Formula; Symmetry; System; Method; Remark; Result
aqueous Si-N bond scission in Si(NHSiH₃)F₂-NHSiH₃ (a cluster representing silicon nitride) by H₃PO₄ in the presence of H₃O⁺; -; 3 further explicit waters, etchant at 1 mol/L, its parts already together, an alternative to the lowest path found, associative path; r²SCAN-D4/SMD//B3LYP-D4; "this method missed its lab check; ωB97M-V's Si-N barriers are far below those from measured etch rates"; Gibbs energy barrier at 25 °C (largest rise from the reactants or any minimum reached first) 51.9 kJ/mol
ZrSiO₄; I4₁/amd; Si vacancy, net spin 0 μB at charge -2 and 1 μB at charge -3, in a metastable form at charge -3; HSE06 hybrid DFT; "one charge is never the lowest (negative U); such energies were too low in their lab check"; "vertical photoionization energy (electron release from charge -3) 1.67 eV; vertical emission energy if radiative (hole capture at charge -3) 4.79 eV"